Computed values

* baddeleyite-type HfO<sub>2</sub>, hafnium-site rhenium, total magnetic moment 1 μB for q = -4 and 0 μB for q = -5: HSE (remark: an unsure charge correction; the host also self-traps holes; such values missed their lab check) free-to-bound emission linewidth at 0 K (hole capture in charge state -5) 0.47 eV
* isolated Mg⁰–Mn⁰ atom pair, ΔE = E<sub>pair</sub> − ΣE_atom, lowest electronic state identified: scalar-relativistic MP2 (remark: not checked against measurements; less sure, as one determinant describes the pair poorly) potential energy of interaction with the atoms 0.8 Å apart 148.7 eV, potential energy of interaction with the atoms 1.2 Å apart 26.79 eV, potential energy of interaction with the atoms 1.3 Å apart 18.89 eV, potential energy of interaction with the atoms 1.4 Å apart 13.61 eV, potential energy of interaction with the atoms 1.5 Å apart 10.21 eV, potential energy of interaction with the atoms 1.6 Å apart 8.029 eV
* low-cristobalite SiO<sub>2</sub> (101) facet terminated by single silanols at 4.9/nm², N atom (in C8H14HfNO; bonded to 2 C and Hf) of the adsorbed product of the step O-Hf(C5H5)(NMe2)2* + MeOH → O-Hf(C5H5)(NMe2)(OMe)* + HNMe2 (earlier: HfCp(NMe2)3 binds at O-H and loses NMe2 as HNMe2), surface coverage 0.61 nm⁻²: HSE06 ΔSCF on r2SCAN+rVV10 geometries (remark: its lab check passed, but had no case like this; the product may have lower forms) N 1s XPS binding energy referred to the vacuum level of the surface before adsorption and calibrated to a single measured peak 403.22 eV
* BuSH adsorbed on bare Mo(110), coverage 0.89 per nm², reacted: split into C4H9S (on Mo) and H (on Mo), 1 S-H bond opened: r2SCAN+rVV10 (remark: this method missed its lab check; other products may be lower) adsorption energy of the reacted state relative to the gas-phase molecule (negative if exothermic) -3.80 eV
* Si–O scission in Si(OH)<sub>3</sub>-OH by HF<sub>2</sub>⁻(aq), no further explicit waters, etchant at 1 mol/L, associative path: ωB97M-V/C-PCM//B3LYP-D4 (remark: this method missed its lab check; with so few waters the separated reactants lie too high, so the etchant seems too reactive) relative Gibbs energy of the pre-reactive complex (25 °C, separated reactants as zero) -6.8 kJ mol⁻¹, ΔG<sub>TS1</sub> relative to the sum of the isolated reactants (Si–F bond making, T = 25 °C) 32.1 kJ mol⁻¹, relative Gibbs energy of the intermediate adduct (25 °C, separated reactants taken as zero) 12.7 kJ mol⁻¹, free-energy change from the separated reactants to the second transition state (Si–O bond scission accompanied by hydrogen transfer) at 25 °C 25.0 kJ mol⁻¹, Gibbs free energy of the product complex relative to the separated reactants at 25 °C -23.7 kJ mol⁻¹
* amorphous InGaZnO<sub>4</sub> (a-InGaZnO<sub>4</sub>), O atom (bonded to 1 In, 1 Ga and 2 Zn; 3.30 Å from the defect) at interstitial H (charge +1; as a hydroxyl; nearest metals In at 2.6 Å, In at 2.7 Å, Ga at 3.0 Å, Ga at 3.0 Å and Zn at 3.4 Å): HSE06 on r2SCAN geometries (remark: such values missed their lab check; a learned potential made the glass) ¹⁷O NMR quadrupolar coupling parameter C_Q 3.85 MHz
* In-Ga-Zn oxide (amorphous, 3:1:2 metal atomic ratio), O atom (bonded to 2 In and 2 Zn; 3.52 Å from the defect) at an O vacancy holding one H (charge -1; as H on metal; the missing O was bonded to 3 In; nearest metals In at 1.5 Å, In at 2.2 Å, Ga at 2.5 Å, In at 2.7 Å and In at 3.5 Å): r²SCAN (remark: such values missed their lab check; a learned potential made the glass; it may ionize in a larger cell; metals trap two of the electrons, and in HSE06 such forms are almost never as stable as charge +1; includes a lasting rearrangement of the glass) ¹⁷O NMR quadrupolar coupling parameter C_Q 2.56 MHz, electric field gradient asymmetry parameter 0.10
* the aqueous conversion of [Fe(NH3)2(H2O)4]²⁺ (octahedral, quintet) to [Fe(NH3)2(H2O)3]²⁺ (trigonal bipyramidal, quintet), balanced by liquid water: PBE0-D3(BJ)/SMD//B3LYP-D4 with no outer waters (remark: not checked against measurements) Gibbs energy change under standard-state conditions at 25 °C 4.2 kJ mol⁻¹
* beta-Si<sub>3</sub>N<sub>4</sub> (space group P6<sub>3</sub>/m), nitrogen interstitial, charge 0, spin 1/2, about Cs symmetry, nucleus: Si with 5 N at 1.74 to 1.83 Å, 1.83 Å from the atom with the most spin: HSE net unpaired spin inside the atomic Voronoi polyhedron -0.001 electrons, spin-up minus spin-down s occupation in the atom's PAW sphere -0.001 electrons, PAW-sphere p spin population of the atom -0.004 electrons, d-projected spin magnetization within the atom's PAW sphere -0.002 electrons
* bare Ru(0001), Ti atom (in C6H18N3Ti; bonded to 3 N, and to 3 Ru of the surface) of the adsorbed product of the step Ti(NMe2)4 → Ti(NMe2)3* + NMe2*, coverage 0.99 per nm²: PBEsol ΔSCF on r2SCAN+rVV10 geometries (remark: its lab check passed, but had no case like this; its calibration, in a metal, may not carry over; the product may have lower forms; less sure for a transition metal in a compound) Ti 2p3/2 XPS peak position on a Fermi-referenced binding-energy scale calibrated with one measured line 454.49 eV
* otherwise clean Si(001)-(2×1) surface, reaction SiH3* → SiH2* + H* (decomposition of an adsorbed fragment; the group's H moves to a surface Si atom that is three or more bonds from its site, and its Si atom bonds to a surface Si atom that is two bonds from its site) at the two atoms of one dimer (Si-SiH3 and Si-H), surface supercell of 2.36 nm²: rev-vdW-DF2//r2SCAN+rVV10 (remark: r2SCAN+rVV10 missed its lab check on barriers; a bare dimer is flat rather than buckled in some state; a spin crossing wasn't calculated) ΔE‡ 1.07 eV, ΔE‡_rev 1.42 eV
* Cu (space group Fm-3m), Pd on Cu's site next to a vacancy of Cu, in the lowest form on its migration path: RPBE (remark: a rival form or path lies close; the same calculation in PBEsol missed its lab check) lowest principal value of the force dipole tensor (positive when it dilates the crystal) -0.8 eV, median of the three elastic dipole tensor eigenvalues (positive when the crystal tends to expand) 0.0 eV, elastic dipole tensor, max. principal value (> 0 for expansion) 0.2 eV
* SiI<sub>4</sub> on Si-terminated TaSi<sub>2</sub>(10-12): detailed balance with unit sticking on rev-vdW-DF2 (remark: this method missed its lab check on binding energies; some starts fell apart, so it may be short-lived) common logarithm of the desorption rate coefficient k<sub>des</sub> in s⁻¹ at 200 °C 8.9, common logarithm of the desorption rate coefficient k<sub>des</sub> in s⁻¹ at 300 °C 10.2, common logarithm of the desorption rate coefficient k<sub>des</sub> in s⁻¹ at 400 °C 11.1
* free-standing (100)-oriented anatase TiO<sub>2</sub> film (I41/amd, 8 cation layers thick), 2×1 slab, coverage of 4 H<sub>2</sub>O per 72 Å² on each face: one-shot HSE06 on r2SCAN+rVV10 orbitals and geometries (remark: this method missed its lab check; sensitive to the arrangement of H; the k-mesh can miss a band edge) average bulk-referenced IP of the two surfaces 7.38 eV
* a-Ta<sub>2</sub>O<sub>5</sub> slab with 4.7 surface OH per nm², reaction O-H* + MoCl5 → O-MoCl4* + HCl at a full inhibitor layer of butylphosphonic acid (bound by BuPO3H2 + OH* → PC4H10O3* + H2O; 4.7 per nm²), less one molecule per cell,, A = 1.27 nm², P = 10 Pa: transition-state theory on r2SCAN+rVV10 (remark: not checked against measurements; from a constrained structure, not a true saddle; one patch of a glass that a learned potential made; other bonds change too; the reference layer relaxed to a lower form; the separated products may be too high; the slab has a lower form; with estimated vibrations) base-10 logarithm of the per-site net rate in s⁻¹ at 250 °C, assuming no competing reactions -12.5, base-10 logarithm of the per-site net rate in s⁻¹ at 400 °C, assuming no competing reactions -9.8, base-10 logarithm of the per-site net rate in s⁻¹ at 550 °C, assuming no competing reactions -8.1
* reaction Al(CH3CH(CH2)CH3)2(Cp)* → Al(CH3CH(CH2)CH3)2* + (Cp)* on Al-terminated Al3Ta(110): r2SCAN+rVV10//rev-vdW-DF2 (remark: this method puts whole depositions too far uphill) reaction energy with each species adsorbed separately -0.60 eV
* oxygen vacancy (V_O) close to the interface between amorphous HfO<sub>2</sub> and amorphous InGaZnO<sub>4</sub>, distance to interface 1 = 0.8 Å, in a-HfO<sub>2</sub>, nearest neighbors 1 × Ga, 2 × Hf, 1 × Zn: HSE (remark: one site in one model) total spin magnetisation in charge state 0 0.00 μ_B, shortest distance between neighbouring atoms across the vacancy, Ga-Zn, charge state 0 2.45 angstrom
* the gas-phase ion-pair formation e⁻ + CoCl(tmeda) → Co(tmeda)⁺ + Cl⁻ + e⁻, tmeda: tetramethylethylenediamine: ωB97M-V//ωB97X-D3(BJ) (remark: not checked against measurements) thermodynamic threshold energy at 0 K 5.91 eV
* isolated Fe⁰–Kr⁰ atom pair, ΔE = E<sub>pair</sub> − ΣE_atom, lowest electronic state identified: scalar-relativistic r2SCAN (remark: not checked against measurements) potential energy of interaction with the atoms 0.6 Å apart 858.9 eV, potential energy of interaction with the atoms 0.7 Å apart 505.4 eV, potential energy of interaction with the atoms 0.8 Å apart 300.9 eV, potential energy of interaction with the atoms 0.9 Å apart 180.2 eV, potential energy of interaction with the atoms 1 Å apart 113.0 eV, potential energy of interaction with the atoms 1.1 Å apart 71.96 eV
* gas-phase reaction InMe2(NSi2H6) → InMe2 + NSi2H6, NSi2H6: disilylamido: a collision-limit estimate on PBE0-D3(BJ) (remark: not checked against measurements) log10 of the upper limit to the high-pressure-limit rate constant (s⁻¹) at 200 °C -18.3, log10 of the upper limit to the high-pressure-limit rate constant (s⁻¹) at 300 °C -11.6, log10 of the upper limit to the high-pressure-limit rate constant (s⁻¹) at 400 °C -6.9
* gas-phase reaction SiCl3(CH2CH2CH3) + Si(OH)(CH3)(OSiH3)2 → Si(CH3)(OSiH3)2(OSiCl2(CH2CH2CH3)) + HCl, second reactant: a molecular model of a silanol beside a methyl; surface modeled: a low-k organosilicate: PBE0-D3(BJ)//ωB97X-D3(BJ) (remark: not checked against measurements) ΔH of reaction at 298 K -41.7 kJ mol⁻¹
* thermal ALD Ir on Ir(211) (precursor: IrCp(CO)2, reactant: O<sub>3</sub>), doses: 10 Pa for 2 s then 100 Pa for 10 s, with 5 s purges: a mean-field microkinetic model on rev-vdW-DF2 (worse than guessing on published processes) (remark: this model missed its lab check; every site acts as a step edge in the model; the precursor already loosens a ligand as it lands; the model has no sink for the precursor's carbon, so any that stays limits growth; saturation is unsure, as dense layers rebuild the surface; self-limited growth; the outcome rests on a by-product's vapour pressure, which is very unsure) net Ir gain per ALD cycle at a substrate temperature of 400 °C 1.4 atoms/nm²
* antipolar orthorhombic HfO<sub>2</sub> (Pbca) with 6.25 cat.% La, 6.25 cat.% Sc and charge-compensating oxygen vacancies (3.12% of O sites), stress-free, Hf<sub>28</sub>La<sub>2</sub>Sc<sub>2</sub>O<sub>62</sub> SQS supercell, one configuration: DFT-LDA (remark: not checked against measurements) minimum pseudocubic lattice parameter 4.966 angstrom, intermediate-length cell edge in the pseudocubic setting 5.051 angstrom, largest of the three pseudocubic cell lengths 5.195 angstrom
* the gas-phase dissociative ionization e⁻ + IrCp(CO)(OH2) → IrCp(CO) + H2O⁺ + 2 e⁻: B2GP-PLYP-D3(BJ)//ωB97X-D3(BJ) (remark: not checked against measurements; a ground state's spin is unsure) thermodynamic threshold energy at 0 K 13.47 eV